compound  symmetry  case  method  result  experimental value
BaSeF₆  No. 5  with the lattice vectors of BaSF₆  HSE12s  calculated lowest direct bandgap 6.465 eV; median ħω of optical transitions 11.88 eV  -
LiSbO₂  No. 129  -  HSE06  calculated lowest direct bandgap 1.732 eV  -
Ag3HfF7  Cm  -2.4% uniaxial strain along [100]  mBJ  calculated lowest direct bandgap 3.770 eV  -
CuAl₃P₂Se₂  No. 115  -  ωB97X  calculated lowest direct bandgap 6.581 eV  -
ferroelectric lithium metatantalate  No. 161  ε_[11̄00] = -1%, uniaxial  r2SCAN0  calculated lowest direct bandgap 6.421 eV  unstrained LiTaO3 (R3c): smallest direct gap = 4.9 eV (298 K)
C₅H₃Cl₂N  No. 42  -  r2SCAN+rVV10  calculated lowest direct bandgap 4.195 eV  -
GaBPAs  R3m  +2.4% biaxial strain in the (0001) plane  evGW0@r2SCAN  calculated lowest direct bandgap 1.823 eV  -
elemental chlorine (Cl)  No. 64  ε_[100] = +0.75%, uniaxial  HSE06+D3  calculated lowest direct bandgap 4.386 eV; energy difference ΔE with respect to the unstrained lattice -0.077 meV atom⁻¹; uniaxial stress σ (positive in tension) 0.052 GPa  -
Pb₂SeTe  -  two-dimensional (2D) nanosheet  rev-vdW-DF2  calculated lowest direct bandgap 0.943 eV  -
CaInSbSe  No. 160  -  HSE06  calculated lowest direct bandgap 1.251 eV  -
BaCaAg₂As₂  No. 164  -  HLE17  calculated lowest direct bandgap 0.320 eV  -
trirutile-type lithium hexafluorotitanate  -  (100) in-plane biaxial strain of +2.4%, no out-of-plane cell relaxation  HSE12  calculated lowest direct bandgap 7.334 eV  -